At the HSE06 level, the iridium interstitial in 4H-silicon carbide (P63mc) (4H polytype, charge 0, spin 1/2, about C1 symmetry, nucleus: Ir with 3 C at 1.93 to 2.15 Å and 5 Si at 2.14 to 2.60 Å, part of the defect, 1.93 Å from the atom with the most spin) (remark: transition-metal guests' couplings missed their lab check; much of the isotropic part may be the PAW potential's error; the PAW potential made test molecules' isotropic parts too large; the orbital term is left out, and may be large; the isotropic part lacks core polarization; in a test radical the isotropic part was over 25% off the all-electron value) shows a smallest-magnitude principal value of the ¹⁹³Ir hyperfine tensor of -21.6 MHz, an iridium-193 hyperfine tensor eigenvalue with the second-largest absolute value of -39.8 MHz and a largest-magnitude principal value of the ¹⁹³Ir hyperfine tensor of -63.0 MHz.